Calculated properties

At the r2SCAN+rVV10 level, Na3LaI6 [C2] shows a volume of 38.9 Å³ per atom.
According to DFT (r2SCAN), LiB4F13 [P1] has a formation energy of -3.04 eV per atom.
At the DFT (r2SCAN) level, RbMoAs [P63/m] shows a formation energy of -0.35 eV per atom.
According to DFT (r2SCAN), SrBe2As2 [P-3m1] (without spin polarization) has a shear modulus of 49 GPa and a Young's modulus of 119 GPa.
According to DFT-PBEsol, dicalcium cuprate [Immm] has a net magnetic moment of 0.00 μB per atom.
According to DFT-PBE, beta-trisilicon tetranitride has a bulk modulus of 233 GPa. Experiment gives it a bulk modulus of 234 GPa (β).
According to DFT (r2SCAN), LiMnOCl [C2/m] has a largest atomic moment of 3.98 μB, a magnetisation of 0.00 T and a lead of parallel spins over the best other order of -103.2 meV per magnetic atom.
At the a test of r2SCAN's magnetic order (no splitting calculated) level, Sc7Cl12 [R3] shows a mean altermagnetic splitting in HSE06 of 0.000 eV.
According to vdW-DF3-opt2, GeSbAsTe [R3m] has a density of 5.90 g/cm³ and a states at Fermi level of 0.133 per eV per atom.
According to hybrid DFT (HSE06), BaO [P4/nmm] has a calculated least direct gap of 4.90 eV. Experiment gives BaO (NaCl type, Fm-3m) a smallest direct gap of 3.98 eV (single crystal, 2 K, direct gap at X point).
According to DFT (r2SCAN), Li2Ni4In2C [P4/mmm] has a calculated band gap of 0.00 eV.
According to r2SCAN+rVV10, MgHSCl [P6_3mc] has a volume of 18.5 Å³ per atom.
At the DFT-PBE level, Hf2Ir2Au [P4/mbm] shows a net magnetic moment of 0.00 μB per atom.
According to DFT-PBE, MnCo2 [Fd-3m] has a volume of 12.2 Å³ per atom.
According to DFT (r2SCAN), Pb3WO6 [Pc] has a calculated least direct gap of 2.77 eV.
At the DFT-PBEsol level, zinc aluminum sulfide [Fd-3m] shows a density of 3.32 g/cm³. Measurements on it find a density of 3.3 g/cm³ (spinel).
According to HSE06+D3, BePdBr4 [C2/c] has a formation energy of -0.71 eV per atom.
According to DFT (r2SCAN), Ta6CN2 [P-31m] has a net magnetic moment of 0.00 μB per atom.
According to DFT (r2SCAN), VRhPd2 [P4/mmm] has a shear modulus of 97 GPa and a Young's modulus of 251 GPa.
At the DFT (r2SCAN) level, lutetium oxide chloride [P4/nmm] shows a density of 7.67 g/cm³, an energy above competing phases of 70 meV/atom and a cohesive energy of 6.14 eV/atom.
According to hybrid DFT (HSE06), sodium nickel dioxide [C2/c] has a calculated band gap of 1.70 eV.
At the DFT (LDA) level, KBaNb2Se6 [Cm] shows a density of 5.63 g/cm³ and a states at Fermi level of 0.12 per eV per atom.
According to PBEsol+U+V (U and V by linear response), tungsten trichloride [R-3] (element: W) has a largest moment of an atom by PBEsol+U+V of 1.83 μB.
According to r2SCAN+rVV10, NaCo2InS4 [P-3m1] has a formation energy of -0.76 eV per atom.